1. hexagonal wurtzite ZnO(0001) surface hydroxylated with 5.6 bridge-bonded OH per nm², reaction O-GaEt2* + H2O → O-GaEt(OH)* + C2H6 (co-reactant's ligand exchange; following O-H* + GaEt3 → O-GaEt2* + C2H6; the grafted Ga is bonded to one O and one OH of the surface), 1.08 nm² simulation cell: ωB97M-V//r2SCAN+rVV10 (remark: r2SCAN+rVV10 missed its lab check on barriers; a higher saddle may lie on the way; the barrier may be largely the molecule's release from another site; the polar slab has an unscreened field; the saddle covers only a later part of the step) activation barrier from the adsorbed state 1.65 eV, apparent barrier referenced to separated reactants 0.34 eV, E_a,rev (from adsorbed products) 1.67 eV